Computed values

When rhombohedral In2NTe (R-3m, #166) is calculated with DFT-PBE, the unit-cell parameter a is 3.800 Å, the unit-cell edge length c is 20.18 Å, the calculated density is 7.330 g/cm³ and the average distance from each atom to its closest neighbor is 2.650 Å.

When trigonal HfSnS4 (P-3m1, #164) (uniaxially strained by -1.6% along [11-20]) is calculated with PET-OMAD-S+D3(BJ) (machine-learned potential), the strain energy E_s is 2.123 meV/atom and the uniaxial stress (tension positive) is -2.106 GPa.